Simulation summary

According to rev-vdW-DF2, H* on Al-terminated Al3Ti(110) pre-covered with 21.4 H nm⁻² (supercell area of 1.4 nm²) (remark: the surface itself rearranges) has a shortest H–Al bond length between adsorbate and surface of 1.60 Å.
At the rev-vdW-DF2 level, an adsorbed H atom on the mixed Al–Sc termination of Al3Sc(111) in the presence of preadsorbed Br (8.6 atoms nm⁻²) (supercell area of 1.16 nm²) shows a shortest H–Al bond length between adsorbate and surface of 1.74 Å and a shortest H–Sc bond length between adsorbate and surface of 2.01 Å.
At the rev-vdW-DF2 level, atomic H adsorbed on Al-terminated θ-CuAl2(001) precovered with 2.2 dmap per nm² (1.83 nm² cell, dmap: 1-dimethylamino-2-propoxide) (remark: the surface itself rearranges) shows a shortest H–Al bond length between adsorbate and surface of 1.64 Å.